Simulation summary

We ran r2SCAN on a germanium-on-silicon substitution next to a silicon monovacancy in β-Si3N4 (minimum-energy configuration at every charge state) (remark: not checked against measurements) and found that its lowest principal value of the elastic dipole (positive if it expands the crystal) (charge -2, Fermi level at the valence band top) is -4.9 eV, its middle principal value of the elastic dipole (positive if it expands the crystal) (charge -2, Fermi level at the valence band top) is 7.3 eV and its highest principal value of the elastic dipole (positive if it expands the crystal) (charge -2, Fermi level at the valence band top) is 10.9 eV.
When a sodium-on-magnesium substitution next to a magnesium monovacancy in cubic MgO [Fm-3m] (minimum-energy configuration at every charge state) is calculated with DD-r2SCAN (remark: the supercell may bias an open shell's anisotropy; not checked against measurements), the lowest principal value of the elastic dipole (positive if it expands the crystal) (charge +1, Fermi level at the valence band top) is 8.7 eV, the middle principal value of the elastic dipole (positive if it expands the crystal) (charge +1, Fermi level at the valence band top) is 10.3 eV and the highest principal value of the elastic dipole (positive if it expands the crystal) (charge +1, Fermi level at the valence band top) is 10.9 eV.
When an aluminum-on-silicon substitution in alpha-quartz SiO2 (minimum-energy configuration at every charge state) is calculated with HSEsol (remark: the supercell may bias an open shell's anisotropy; not checked against measurements), the lowest principal value of the elastic dipole (positive if it expands the crystal) (charge 0) is -0.6 eV, the middle principal value of the elastic dipole (positive if it expands the crystal) (charge 0) is 1.7 eV and the highest principal value of the elastic dipole (positive if it expands the crystal) (charge 0) is 3.5 eV.
When a titanium interstitial defect in diamond cubic Si (minimum-energy configuration at every charge state) is calculated with DD-r2SCAN, the lowest principal value of the elastic dipole (positive if it expands the crystal) (charge +2, Fermi level at the valence band top) is 6.5 eV, the middle principal value of the elastic dipole (positive if it expands the crystal) (charge +2, Fermi level at the valence band top) is 6.5 eV and the highest principal value of the elastic dipole (positive if it expands the crystal) (charge +2, Fermi level at the valence band top) is 7.1 eV.
When a rhodium-on-copper substitution in C16 CuAl2 is calculated with r2SCAN (remark: not checked against measurements), the lowest principal value of the elastic dipole (positive if it expands the crystal) is 2.2 eV, the middle principal value of the elastic dipole (positive if it expands the crystal) is 2.2 eV and the highest principal value of the elastic dipole (positive if it expands the crystal) is 2.6 eV.
We ran r2SCAN on a nitrogen-on-carbon substitution next to a silicon monovacancy in 4H-SiC [P63mc] (minimum-energy configuration at every charge state) (remark: not checked against measurements) and found that its lowest principal value of the elastic dipole (positive if it expands the crystal) (charge -2, Fermi level at the valence band top) is -5.4 eV, its middle principal value of the elastic dipole (positive if it expands the crystal) (charge -2, Fermi level at the valence band top) is 2.7 eV and its highest principal value of the elastic dipole (positive if it expands the crystal) (charge -2, Fermi level at the valence band top) is 6.8 eV.
When a tin-on-zirconium substitution next to a zirconium monovacancy in monoclinic ZrO2 (at the global minimum of its migration energy profile) is calculated with HSE06 (remark: a rival form or path lies close; not checked against measurements), the lowest principal value of the elastic dipole (positive if it expands the crystal) (charge -4, Fermi level at the valence band top) is 0.2 eV, the middle principal value of the elastic dipole (positive if it expands the crystal) (charge -4, Fermi level at the valence band top) is 7.7 eV and the highest principal value of the elastic dipole (positive if it expands the crystal) (charge -4, Fermi level at the valence band top) is 21.5 eV.
We ran DD-r2SCAN on interstitial H next to interstitial H in BN [F-43m] (in its lowest form at each charge) (remark: the pair may not be bound; not checked against measurements) and found that its lowest principal value of the elastic dipole (positive if it expands the crystal) (charge +2, Fermi level at the valence band top) is 11.4 eV, its middle principal value of the elastic dipole (positive if it expands the crystal) (charge +2, Fermi level at the valence band top) is 21.7 eV and its highest principal value of the elastic dipole (positive if it expands the crystal) (charge +2, Fermi level at the valence band top) is 28.9 eV.
When a tin-on-gallium substitution next to a gallium monovacancy in zinc-blende GaAs (at the global minimum of its migration energy profile) is calculated with PBEsol (remark: a rival form or path lies close; the same calculation in r2SCAN missed its lab check), the lowest principal value of the elastic dipole (positive if it expands the crystal) (charge -2, Fermi level at the valence band top) is -5.2 eV, the middle principal value of the elastic dipole (positive if it expands the crystal) (charge -2, Fermi level at the valence band top) is -4.3 eV and the highest principal value of the elastic dipole (positive if it expands the crystal) (charge -2, Fermi level at the valence band top) is -3.9 eV.
We ran r2SCAN on a hafnium-on-aluminum substitution in theta-Al2O3 (minimum-energy configuration at every charge state) (remark: the supercell may bias an open shell's anisotropy; not checked against measurements) and found that its lowest principal value of the elastic dipole (positive if it expands the crystal) (charge 0) is 10.0 eV, its middle principal value of the elastic dipole (positive if it expands the crystal) (charge 0) is 15.3 eV and its highest principal value of the elastic dipole (positive if it expands the crystal) (charge 0) is 18.7 eV.
We ran HSE06 on substitutional arsenic next to substitutional magnesium in cubic C [Fd-3m] (minimum-energy configuration at every charge state) and found that its lowest principal value of the elastic dipole (positive if it expands the crystal) (charge 0) is 25.1 eV, its middle principal value of the elastic dipole (positive if it expands the crystal) (charge 0) is 68.6 eV and its highest principal value of the elastic dipole (positive if it expands the crystal) (charge 0) is 68.6 eV.
When a copper-on-aluminum substitution in rhombohedral LaAlO3 (minimum-energy configuration at every charge state) is calculated with r2SCAN (remark: rough, as the host's stress is far from linear; the supercell may bias an open shell's anisotropy; not checked against measurements), the lowest principal value of the elastic dipole (positive if it expands the crystal) (charge -1, Fermi level at the valence band top) is 8.5 eV, the middle principal value of the elastic dipole (positive if it expands the crystal) (charge -1, Fermi level at the valence band top) is 10.9 eV and the highest principal value of the elastic dipole (positive if it expands the crystal) (charge -1, Fermi level at the valence band top) is 11.9 eV.
When La on In's site next to a vacancy of In in bixbyite In2O3 [Ia-3] (in the lowest form on its migration path) is calculated with PBEsol (remark: a rival form or path lies close; not checked against measurements), the lowest principal value of the elastic dipole (positive if it expands the crystal) (charge -3, Fermi level at the valence band top) is 13.3 eV, the middle principal value of the elastic dipole (positive if it expands the crystal) (charge -3, Fermi level at the valence band top) is 20.0 eV and the highest principal value of the elastic dipole (positive if it expands the crystal) (charge -3, Fermi level at the valence band top) is 21.9 eV.
We ran r2SCAN on an aluminum-on-gallium substitution in wurtzite GaN (minimum-energy configuration at every charge state) (remark: not checked against measurements) and found that its lowest principal value of the elastic dipole (positive if it expands the crystal) (charge 0) is -2.6 eV, its middle principal value of the elastic dipole (positive if it expands the crystal) (charge 0) is -2.3 eV and its highest principal value of the elastic dipole (positive if it expands the crystal) (charge 0) is -2.3 eV.
When a carbon interstitial defect in cubic Mo [Im-3m] (at the global minimum of its migration energy profile) is calculated with RPBE (remark: the same calculation in PBEsol missed its lab check), the lowest principal value of the elastic dipole (positive if it expands the crystal) is 7.7 eV, the middle principal value of the elastic dipole (positive if it expands the crystal) is 7.7 eV and the highest principal value of the elastic dipole (positive if it expands the crystal) is 24.8 eV.
When a bismuth-on-hafnium substitution in tetragonal HfSiO4 [I41/amd] (minimum-energy configuration at every charge state) is calculated with r2SCAN (remark: not checked against measurements), the lowest principal value of the elastic dipole (positive if it expands the crystal) (charge -1, Fermi level at the valence band top) is 21.3 eV, the middle principal value of the elastic dipole (positive if it expands the crystal) (charge -1, Fermi level at the valence band top) is 21.3 eV and the highest principal value of the elastic dipole (positive if it expands the crystal) (charge -1, Fermi level at the valence band top) is 22.3 eV.
When a nickel-vacancy complex in cubic Ag [Fm-3m] (at the global minimum of its migration energy profile) is calculated with r2SCAN (remark: a rival form or path lies close; the same calculation in PBEsol missed its lab check), the lowest principal value of the elastic dipole (positive if it expands the crystal) is -8.3 eV, the middle principal value of the elastic dipole (positive if it expands the crystal) is -8.2 eV and the highest principal value of the elastic dipole (positive if it expands the crystal) is -8.2 eV.
We ran r2SCAN on Zn on Rh's site next to a vacancy of Rh in Rh [Fm-3m] (in the lowest form on its migration path) (remark: a rival form or path lies close; the same calculation in PBEsol missed its lab check) and found that its lowest principal value of the elastic dipole (positive if it expands the crystal) is -8.9 eV, its middle principal value of the elastic dipole (positive if it expands the crystal) is -8.5 eV and its highest principal value of the elastic dipole (positive if it expands the crystal) is -8.1 eV.
When a boron-on-yttrium substitution next to an yttrium monovacancy in cubic Y2O3 (at the global minimum of its migration energy profile) is calculated with r2SCAN (remark: a rival form or path lies close; not checked against measurements), the lowest principal value of the elastic dipole (positive if it expands the crystal) (charge -3, Fermi level at the valence band top) is -3.9 eV, the middle principal value of the elastic dipole (positive if it expands the crystal) (charge -3, Fermi level at the valence band top) is 2.9 eV and the highest principal value of the elastic dipole (positive if it expands the crystal) (charge -3, Fermi level at the valence band top) is 21.5 eV.
We ran DD-r2SCAN on a gold-on-hafnium substitution in monoclinic HfO2 (minimum-energy configuration at every charge state) (remark: not checked against measurements) and found that its lowest principal value of the elastic dipole (positive if it expands the crystal) (charge +1, Fermi level at the valence band top) is -10.3 eV, its middle principal value of the elastic dipole (positive if it expands the crystal) (charge +1, Fermi level at the valence band top) is 0.3 eV and its highest principal value of the elastic dipole (positive if it expands the crystal) (charge +1, Fermi level at the valence band top) is 7.9 eV.
When Mn on La's site in hexagonal La2O3 [P-3m1] (in its lowest form at each charge) is calculated with HSE06 (remark: the supercell may bias an open shell's anisotropy; not checked against measurements), the lowest principal value of the elastic dipole (positive if it expands the crystal) (charge -1, Fermi level at the valence band top) is -3.4 eV, the middle principal value of the elastic dipole (positive if it expands the crystal) (charge -1, Fermi level at the valence band top) is -3.3 eV and the highest principal value of the elastic dipole (positive if it expands the crystal) (charge -1, Fermi level at the valence band top) is 0.7 eV.
When Ni on Si's site in Si2N2O [Cmc21] (in its lowest form at each charge) is calculated with r2SCAN (remark: the spin is unsure; the supercell may bias an open shell's anisotropy; not checked against measurements), the lowest principal value of the elastic dipole (positive if it expands the crystal) (charge 0) is 3.2 eV, the middle principal value of the elastic dipole (positive if it expands the crystal) (charge 0) is 5.7 eV and the highest principal value of the elastic dipole (positive if it expands the crystal) (charge 0) is 7.7 eV.
We ran r2SCAN on a molybdenum-on-cobalt substitution in fluorite-type CoSi2 [Fm-3m] (remark: not checked against measurements) and found that its lowest principal value of the elastic dipole (positive if it expands the crystal) is 3.3 eV, its middle principal value of the elastic dipole (positive if it expands the crystal) is 16.9 eV and its highest principal value of the elastic dipole (positive if it expands the crystal) is 16.9 eV.
We ran DD-r2SCAN on a sodium-on-gallium substitution in monoclinic Ga2O3 (minimum-energy configuration at every charge state) (remark: the supercell may bias an open shell's anisotropy; not checked against measurements) and found that its lowest principal value of the elastic dipole (positive if it expands the crystal) (charge -1, Fermi level at the valence band top) is 8.0 eV, its middle principal value of the elastic dipole (positive if it expands the crystal) (charge -1, Fermi level at the valence band top) is 12.0 eV and its highest principal value of the elastic dipole (positive if it expands the crystal) (charge -1, Fermi level at the valence band top) is 13.6 eV.
We ran DD-r2SCAN on an oxygen-on-nitrogen substitution next to a nitrogen monovacancy in 2H-AlN (minimum-energy configuration at every charge state) (remark: the pair may not be bound; not checked against measurements) and found that its lowest principal value of the elastic dipole (positive if it expands the crystal) (charge +2, Fermi level at the valence band top) is -8.0 eV, its middle principal value of the elastic dipole (positive if it expands the crystal) (charge +2, Fermi level at the valence band top) is -6.6 eV and its highest principal value of the elastic dipole (positive if it expands the crystal) (charge +2, Fermi level at the valence band top) is 9.2 eV.
When Nb on Ti's site in C54 TiSi2 [Fddd] is calculated with PBEsol (remark: not checked against measurements), the lowest principal value of the elastic dipole (positive if it expands the crystal) is 1.3 eV, the middle principal value of the elastic dipole (positive if it expands the crystal) is 1.5 eV and the highest principal value of the elastic dipole (positive if it expands the crystal) is 2.0 eV.
We ran r2SCAN on S on Ti's site in rock-salt TiC [Fm-3m] (remark: not checked against measurements) and found that its lowest principal value of the elastic dipole (positive if it expands the crystal) is 2.9 eV, its middle principal value of the elastic dipole (positive if it expands the crystal) is 2.9 eV and its highest principal value of the elastic dipole (positive if it expands the crystal) is 7.4 eV.
We ran r2SCAN on an arsenic-on-zinc substitution in wurtzite ZnO (minimum-energy configuration at every charge state) (remark: not checked against measurements) and found that its lowest principal value of the elastic dipole (positive if it expands the crystal) (charge +1, Fermi level at the valence band top) is 5.5 eV, its middle principal value of the elastic dipole (positive if it expands the crystal) (charge +1, Fermi level at the valence band top) is 5.5 eV and its highest principal value of the elastic dipole (positive if it expands the crystal) (charge +1, Fermi level at the valence band top) is 10.1 eV.
When Li on Zn's site next to W on In's site in InGaZnO4 [P2/m] (with its cations ordered, in its lowest form at each charge) is calculated with DD-r2SCAN (remark: the supercell may bias an open shell's anisotropy; not checked against measurements), the lowest principal value of the elastic dipole (positive if it expands the crystal) (charge +1, Fermi level at the valence band top) is -8.2 eV, the middle principal value of the elastic dipole (positive if it expands the crystal) (charge +1, Fermi level at the valence band top) is -4.2 eV and the highest principal value of the elastic dipole (positive if it expands the crystal) (charge +1, Fermi level at the valence band top) is -0.1 eV.
We ran RPBE on substitutional cadmium in hexagonal close-packed Ru (remark: the same calculation in PBEsol missed its lab check) and found that its lowest principal value of the elastic dipole (positive if it expands the crystal) is 8.9 eV, its middle principal value of the elastic dipole (positive if it expands the crystal) is 8.9 eV and its highest principal value of the elastic dipole (positive if it expands the crystal) is 13.1 eV.
When an aluminum-on-tin substitution in cassiterite (SnO2) (minimum-energy configuration at every charge state) is calculated with HSEsol (remark: the supercell may bias an open shell's anisotropy; not checked against measurements), the lowest principal value of the elastic dipole (positive if it expands the crystal) (charge 0) is -13.5 eV, the middle principal value of the elastic dipole (positive if it expands the crystal) (charge 0) is -12.7 eV and the highest principal value of the elastic dipole (positive if it expands the crystal) (charge 0) is -3.7 eV.
When an aluminum-on-titanium substitution next to a nitrogen-on-oxygen substitution in anatase TiO2 (minimum-energy configuration at every charge state) is calculated with r2SCAN (remark: the pair may not be bound; not checked against measurements), the lowest principal value of the elastic dipole (positive if it expands the crystal) (charge -2, Fermi level at the valence band top) is -4.4 eV, the middle principal value of the elastic dipole (positive if it expands the crystal) (charge -2, Fermi level at the valence band top) is 1.0 eV and the highest principal value of the elastic dipole (positive if it expands the crystal) (charge -2, Fermi level at the valence band top) is 4.6 eV.